triclinic NaFeTiTe3 (No. 2)
functional: r²SCAN
formation energy from the elements: -0.70 eV/atom

orthorhombic Sc3AuGa3 (No. 44)
functional: r²SCAN
formation energy from the elements: -0.69 eV/atom

WAlP (I4mm)
functional: r²SCAN
formation energy from the elements: -0.32 eV/atom

Ni9Al3C (P4/mmm)
functional: r²SCAN
formation energy from the elements: -0.34 eV/atom

rhombohedral Sc2AuAl3 (No. 166)
functional: r²SCAN
formation energy from the elements: -0.66 eV/atom

orthorhombic Ti3Ge (No. 59)
functional: r²SCAN
formation energy from the elements: -0.44 eV/atom

orthorhombic BaHoCuTe3 (No. 63)
functional: r2SCAN+rVV10
formation energy from the elements: -1.47 eV/atom

orthorhombic MgTiO(BO3) (No. 26)
functional: r2SCAN+U
formation energy from the elements: -3.02 eV/atom

triclinic C38H32Cl4Si2 (No. 2)
functional: r2SCAN+rVV10
formation energy from the elements: -0.01 eV/atom

CsHgZnF6 (Imma)
functional: r²SCAN
formation energy from the elements: -2.13 eV/atom

La4Bi2N2Se (C2/m)
functional: r2SCAN+rVV10
formation energy from the elements: -1.57 eV/atom

monoclinic SrZn2Cl6 (No. 15)
functional: r2SCAN+rVV10
formation energy from the elements: -1.88 eV/atom

Sr3Pd3Ag (Cmcm)
functional: r²SCAN
formation energy from the elements: -0.55 eV/atom

RuPtGaAl (F-43m)
functional: r²SCAN
formation energy from the elements: -0.71 eV/atom

LiInSeS (I212121)
functional: r²SCAN
formation energy from the elements: -1.09 eV/atom

CmZnAl3 (I4mm)
functional: r²SCAN
formation energy from the elements: -0.36 eV/atom

tetragonal YFe2Co2 (No. 139)
functional: r²SCAN
formation energy from the elements: -0.04 eV/atom

Ca16Mg12Pd (Cm)
functional: r²SCAN
formation energy from the elements: -0.07 eV/atom

rhombohedral CaLa2Rh (No. 160)
functional: r²SCAN
formation energy from the elements: -0.43 eV/atom

tetragonal TmTiGe (No. 129)
functional: r²SCAN
formation energy from the elements: -0.81 eV/atom

cubic LaY12Co6 (No. 204)
functional: r²SCAN
formation energy from the elements: 0.00 eV/atom

monoclinic Ni2Pt (No. 12)
functional: r²SCAN
formation energy from the elements: -0.09 eV/atom

monoclinic MnBr4 (No. 13)
functional: r2SCAN+U+rVV10
formation energy from the elements: -0.59 eV/atom

Sr2Ni2Rh (Immm)
functional: r²SCAN
formation energy from the elements: -0.09 eV/atom

Tl3Hg2ZnF9 (P-3m1)
functional: r²SCAN
formation energy from the elements: -1.93 eV/atom

cubic gadolinium hydride oxide (No. 216)
functional: r²SCAN
formation energy from the elements: -2.41 eV/atom

orthorhombic BaGaN (No. 51)
functional: r2SCAN+rVV10
formation energy from the elements: -0.70 eV/atom

trigonal TlMnScBr6 (No. 163)
functional: r2SCAN+U+rVV10
formation energy from the elements: -1.48 eV/atom

rhombohedral Ca3EuBr8 (No. 166)
functional: r2SCAN+rVV10
formation energy from the elements: -2.29 eV/atom

monoclinic Tl2Zn2PuTe4 (No. 12)
functional: r2SCAN+rVV10
formation energy from the elements: -0.62 eV/atom

monoclinic Cs3TbEr2Se6 (No. 12)
functional: r2SCAN+rVV10
formation energy from the elements: -2.04 eV/atom

monoclinic MnPdRh2S8 (No. 10)
functional: r²SCAN
formation energy from the elements: -0.44 eV/atom